{"formula": "Ga-Sn-Bi compound GaSnBi", "sg": "No. 107", "case": "(105) surface", "xc": "RPBE", "surface energy γ [J/m²]": 0.21}
{"formula": "silver cadmium aluminum oxide AgCd₂AlO₄", "sg": "No. 121", "case": "(112) surface", "xc": "r2SCAN", "surface energy γ [J/m²]": 1.02}
{"formula": "Sc-Co-Ru compound Sc₈Co₂Ru", "sg": "No. 12", "case": "(201) surface, spin-paired calculation", "xc": "r2SCAN+rVV10", "surface energy γ [J/m²]": 1.40}
{"formula": "cadmium zinc fluoride CdZn₂F₆", "sg": "No. 136", "case": "(110) surface", "xc": "r2SCAN", "surface energy γ [J/m²]": 0.56}
{"formula": "magnesium boride MgB", "sg": "No. 166", "case": "(101̄0) surface", "xc": "r2SCAN", "surface energy γ [J/m²]": 1.54}
{"formula": "cubic Laves phase HfCo₂(110)", "xc": "r2SCAN", "surface energy γ [J/m²]": 2.63}
{"formula": "Ba1 F1 Gd7 O15 Sc8(010)", "sg": "No. 8", "xc": "r2SCAN", "surface energy γ [J/m²]": 1.09}
{"formula": "thallium selenide TlSe₂", "sg": "No. 140", "case": "(211) surface", "xc": "r2SCAN", "surface energy γ [J/m²]": 0.21}
{"formula": "Ge1 N1 Zr3(132)", "sg": "No. 63", "xc": "r2SCAN", "surface energy γ [J/m²]": 2.04}
{"formula": "yttrium germanide Y₄Ge₃", "sg": "No. 220", "case": "(211) surface", "xc": "r2SCAN", "surface energy γ [J/m²]": 1.31}
{"formula": "TaMnRu2", "sg": "Fm-3m", "case": "(331) surface", "xc": "r2SCAN", "surface energy γ [J/m²]": 2.81}
{"formula": "thorium platinum antimonide Th₃Pt₃Sb₄", "sg": "No. 220", "case": "(310) surface", "xc": "r2SCAN", "remark": "may be polar", "surface energy γ [J/m²]": 1.32}
{"formula": "BaSO4", "sg": "Pnma", "case": "(001) surface", "xc": "PBEsol", "surface energy γ [J/m²]": 0.35}
{"formula": "Mo1 Se3 Te1 W1(010)", "sg": "No. 8", "xc": "r2SCAN", "surface energy γ [J/m²]": 1.17}
{"formula": "Nb-Ga-Al compound NbGaAl₂", "sg": "No. 119", "case": "(110) surface", "xc": "r2SCAN", "surface energy γ [J/m²]": 1.86}
{"formula": "Ti-Nb-Tc compound Ti₃NbTc₄", "sg": "No. 139", "case": "(104) surface", "xc": "r2SCAN", "surface energy γ [J/m²]": 2.92}
{"formula": "magnesium zinc titanium sulfide Mg₁₁Zn₄TiS₁₆", "sg": "No. 1", "case": "(11̄0) surface", "xc": "r2SCAN", "surface energy γ [J/m²]": 0.60}
{"formula": "B1 F5 Ni1(012)", "sg": "No. 62", "xc": "r2SCAN+U+rVV10", "remark": "perhaps lowered by a distortion", "surface energy γ [J/m²]": 0.50}
{"formula": "YPbGe2", "sg": "Cmcm", "case": "(010) surface", "xc": "LDA", "surface energy γ [J/m²]": 0.28}
{"formula": "copper tantalum oxide Cu₃Ta₇O₁₉", "sg": "No. 176", "case": "(101̄2) surface", "xc": "PBEsol", "surface energy γ [J/m²]": 1.25}
{"formula": "Mg3 S1 Se2(103)", "sg": "No. 71", "xc": "r2SCAN+rVV10", "surface energy γ [J/m²]": 0.55}
{"formula": "Bi8 Br12 O8 Pd1(112)", "sg": "No. 12", "xc": "r2SCAN+rVV10", "remark": "may be polar", "surface energy γ [J/m²]": 0.42}
{"formula": "nickel ruthenium phosphide NiRuP", "sg": "No. 216", "case": "(111) surface, spin-paired calculation", "xc": "r2SCAN", "surface energy γ [J/m²]": 1.83}
{"formula": "V-Ni-Cu compound V₃Ni₉Cu₂", "sg": "No. 65", "case": "(151) surface", "xc": "r2SCAN", "surface energy γ [J/m²]": 2.52}